Computed values

Task: estimate the r2SCAN with HSE06 band edges result for vanadium at the titanium position in rhombohedral barium titanate (R3m) (remark: this method missed its lab check on levels).
Answer: no-phonon line energy for hole trapping by the defect in charge state 0 2.52 eV, E_rel (h⁺ capture at q = 0) 1.07 eV, mean phonon energy of the q → q + 1 hole-capture transition with q = 0 66 meV, lower bound on the HR factor for hole capture at charge 0 16.1, crossing-point barrier for nonradiative multiphonon hole capture by the center in charge state 0 0.50 eV and PL FWHM (300 K, hole capture, initial charge 0) 0.68 eV

Q: What does hybrid DFT (HSE06) give for interstitial Au in zinc-blende AlP (F-43m) (remark: a lower state may be missing; a charge may not be stable; this method missed its lab check on levels)?
A: The no-phonon line energy for hole trapping by the defect in charge state 0 is 2.08 eV, the E_rel (h⁺ capture at q = 0) is 0.40 eV, the mean phonon energy of the q → q + 1 hole-capture transition with q = 0 is 29 meV, the crossing-point barrier for nonradiative multiphonon hole capture by the center in charge state 0 is 1.78 eV, the emission peak energy for radiative hole capture in charge state 0 is 1.68 eV and the PL FWHM (300 K, hole capture, initial charge 0) is 0.35 eV.